Simulation summary

Within HISS, the (110) surface of HfTiSe4 (Imma) (12.9 Å film) is found to have a computed direct band gap of 0.965 eV.
Within HSE06, a neutral Ru antisite on the Ni site in RuIr6Ni (P4/mmm) (relative to the pure elements, supercell of 32 atoms) (remark: doubtful: it includes the strain energy of another functional's geometry) is found to have a ΔE_f of -0.74 eV.
Within TASK, an atomically thin sheet of Sn2SSe3 (Cm) (number of layers: 2) (remark: doubtful) is found to have an electron affinity of 4.83 eV.
A neutral vacancy on the B sublattice (4-fold site) in CeNiB4 (I4/mmm) (relative to the pure elements, supercell of 24 atoms) was studied in SevenNet-0 (machine-learned potential), where its ΔE_f equals 1.74 eV.
Within r2SCAN, Hf5TaC6 (010) (C2/m) (d_slab = 14.6 Å) is found to have a density of states within about 0.2 eV of the Fermi energy of 0.248 states/eV per atom.
Within HISS, a neutral vacancy on the Ti sublattice (6-fold site) in HfTi2VO8 (Cm) (periodic cell with 36 atoms) is found to have a computed largest gap near E_F of 3.736 eV, a computed gap between the highest occupied and lowest unoccupied levels of 3.736 eV, a net spin magnetization integrated over the cell of 1 μ_B and a largest local spin magnetic moment μ_spin of 0.822 μ_B.
Within PBEsol, a neutral vacancy on the S sublattice in PbSn2SSe2 (I4/mmm) (periodic cell with 30 atoms) is found to have a computed gap between the highest occupied and lowest unoccupied levels of 0.000 eV.
Within rMS-RPBEl, a neutral Fe antisite on the Cr site in Ta2CrFe3 (R-3m) (relative to the pure elements, supercell of 24 atoms) (remark: doubtful: it includes the strain energy of another functional's geometry) is found to have a ΔE_f of -0.63 eV.
Zn2SnSiAs4 (I-42m) was studied in r²SCAN+D3(BJ), where its ΔH_f equals -0.24 eV/atom.
Au2GaTe3 (010) (Cc) (d_slab = 13.1 Å) was studied in HSE06, where its computed electronic band gap equals 0.00 eV.
Within HSEsol, the (10-10) surface of MoCo5 (P-62m) (7.5 Å film) is found to have a computed electronic band gap of 0.00 eV.
Ga4As3Sb (I-42m) was studied in HSE06, where its computed largest gap near E_F equals 1.014 eV and its computed gap between the highest occupied and lowest unoccupied levels equals 1.014 eV. As measured, GaAs0.75Sb0.25 (alloy, F-43m) has a band gap of 1.08 eV (film, 300 K, photoemission).
A neutral Ge antisite on the Li site in Li2PbGeSe4 (I-42m) (relative to the pure elements, supercell of 32 atoms) was studied in SevenNet-0 (machine-learned potential), where its ΔE_f equals 2.03 eV.
Within LDA, an atomically thin sheet of BiSb3Te6 (Pm) (thickness 1 layer) is found to have a direction-averaged hole mass m_h (harmonic mean) of 0.461 mₑ.
Within HSE06, neutral Li in an interstitial position in Zn2Ti3O8 (C2/m) (periodic cell with 26 atoms) (remark: doubtful: the moment doesn't fit the electron count, so bands are partly filled on this k-mesh) is found to have a computed largest gap near E_F of 3.369 eV, a computed gap between the highest occupied and lowest unoccupied levels of 0.000 eV, a net spin magnetization integrated over the cell of 0.500 μ_B and a largest local spin magnetic moment μ_spin of 0.174 μ_B.
Ag3AsO4 (silver arsenate) (P-43n) was studied in LDA, where its density of states within about 0.4 eV of the Fermi energy equals 0.326 states/eV per atom.
Within N12, TiBrClI (P2_1/m) (remark: doubtful: the cell's symmetry or starting geometry may have kept it from a lower structure) is found to have a magnetic moment of 0.04 μ_B/atom.
NiAgCu3 (11-20) (R3m) (d_slab = 3.9 Å) was studied in r2SCAN (remark: doubtful), where its density of states within about 0.2 eV of the Fermi energy equals 0.527 states/eV per atom and its spin polarization around the Fermi energy equals -28.35 %.
Within PET-OMat-S (machine-learned potential), a neutral vacancy on the Pd sublattice (site 2 of 3) in Fe4PtPd3 (Pmma) (relative to the pure elements, supercell of 32 atoms) is found to have a ΔE_f of 1.94 eV.
Within HSE12s, the (11-20) surface of ZrV3C4 (R-3m) (7.5 Å film) (remark: doubtful: it includes the strain energy of another functional's geometry) is found to have an E_surf of 2.92 J m⁻².
Mg6Sn5Bi (C2/m) was studied in r2SCAN, where its lattice parameter a equals 9.644 Å, its b-axis length equals 14.62 Å and its lattice constant c equals 4.652 Å.
Within optB88-vdW, Pt6Ge3Si (C2/m) is found to have a density of states within about 0.4 eV of the Fermi energy of 0.365 states/eV per atom.
Within PBEsol, B3PAsSb (010) (Cm) (d_slab = 6.8 Å) is found to have a VBM depth below vacuum of 5.33 eV.
Ga3AlN4 (010) (Cm) (d_slab = 6.3 Å) was studied in PBEsol, where its E_surf equals 1.98 J m⁻².